{"compound": "Au2P3", "space_group": "C2/m", "system": "As substituting for P (3-fold site), 5.56% As", "method": "DFT-HSE06", "theoretical energy separation between the highest filled and lowest empty states [eV]": 0.104}
{"compound": "PaSb2", "system": "(100) film, around 9 angstroms thick, outermost antimony swapped out for phosphorus", "method": "HSEsol", "theoretical minimum direct energy gap [eV]": 0.482}
{"compound": "B20 GaPt", "system": "(001) facet, film thickness 7.5 Å", "method": "DFT-r2SCAN", "electron work function [eV]": 4.70}
{"compound": "L10 FeNi", "space_group": "P4/mmm", "system": "(101) facet, film thickness 12.3 Å", "method": "DFT-PBEsol", "electron work function [eV]": 4.82}